Computed values

| Compound | Symmetry | System | Functional | Result |
|---|---|---|---|---|
| Bi2GeS2Te2 | Imm2 | - | PET-MAD-S 1.6 (machine-learned potential) | heat of formation -0.17 eV per atom |
| intermetallic TiTaNiAl9 | Fmm2 | - | DFT (PBEsol) | density of states within about 0.4 eV of the Fermi energy 0.493 states/eV per atom |
| ilmenite-type lithium tantalate | R-3 | - | r2SCAN meta-GGA | directional harmonic mean hole mass ⟨1/m_h*⟩⁻¹ 1.808 m0 |
| Mg3FeTe4 | P-4m2 | +2.4% biaxial strain in the (110) plane | MACE-MPA-0 (machine-learned potential) | energy difference ΔE with respect to the unstrained lattice 4.813 meV/atom; average in-plane stress (tensile positive) 0.972 GPa |